m-HfO2(-111) bearing 2.3 nm⁻² terminal and 2.3 nm⁻² bridging OH, then dosed with 0.8 nm⁻² HCl, recoil ejection of HfCl from the surface, whole HfCl group kicked along the outward surface normal, 6 Hf–O bonds to the surface, group's Hf atom 2.41 Å below the topmost atom, 1.31 nm² cell, 0 K / r²SCAN molecular dynamics (remark: not checked against measurements) / estimated kinetic energy of outward center-of-mass motion of escaped HfClO(OH) for a recoil of 21.68 eV 4.51 eV / estimated kinetic energy of outward center-of-mass motion of escaped HfClO(OH) for a recoil of 30.33 eV 9.46 eV